{"compound": "ZrSnO4", "space_group": "Pmm2", "method": "LAK", "remark": "doubtful: it includes the strain energy of another functional's geometry", "formation energy per atom [eV atom⁻¹]": -2.86}
{"compound": "WVO4", "space_group": "I41md", "method": "PBEsol", "density of states within about 0.4 eV of the Fermi energy [states/eV per atom]": 0.400}
{"compound": "Ni4S", "space_group": "I-42m", "system": "lattice fixed to that of Pd4S", "method": "AM05", "magnetization M [μB per atom]": 0.33}
{"compound": "HfO2", "space_group": "Pca21", "system": "-2.25% uniaxial strain along [001], other dimensions held", "method": "B1WC", "theoretical energy band gap [eV]": 5.89, "experiment": "unstrained HfO2 (phase not stated): band gap = 5.8 eV"}